Computed values

Formula  Space group  Theory  Formation enthalpy [eV per atom]
SnHg3Se4 (tin mercury selenide)  Pmn21, orthorhombic  HSE06 hybrid DFT  -0.25
Zr4AsSe5  C2/m, monoclinic  r2SCAN meta-GGA  -1.51